Simulation summary

amorphous WO3 with 4.1 OH per nm² (a model of tungsten's native oxide), bis(ethylcyclopentadienyl)ruthenium adsorbed, 1.46 nm² cell / transition-state theory on rev-vdW-DF2//r²SCAN+rVV10 (remark: not checked against measurements; one patch of a glass that a learned potential made) / Arrhenius Ea for molecular desorption at 250 °C: 0.85 eV / log10 of the molecular desorption rate constant in s⁻¹ at 150 °C: 7.7 / log10 of the molecular desorption rate constant in s⁻¹ at 250 °C: 9.7 / log10 of the molecular desorption rate constant in s⁻¹ at 350 °C: 11.0 / log10 of the molecular desorption rate constant in s⁻¹ at 450 °C: 11.9
amorphous In-Ga-Zn-O (In:Ga:Zn = 3:1:2), In atom (bonded to 5 O; to 6 O without the defect; 2.63 Å from the defect) at an O vacancy (charge 0; the missing O was bonded to 1 In, 1 Ga and 2 Zn; nearest metals Ga at 1.7 Å, Zn at 1.8 Å, Zn at 1.9 Å, In at 2.6 Å and Ga at 3.3 Å) / LAK on r²SCAN geometries (remark: such values missed their lab check, which had only other elements; a learned potential made the glass) / QCC C_Q for In-115: 211 MHz